DFT results

When MgGeIn2O5 [P3m1] (at the lattice parameters of CdGeIn2O5) is calculated with r2SCAN+rVV10, the theoretical lowest direct band-gap energy E_dir is 1.475 eV.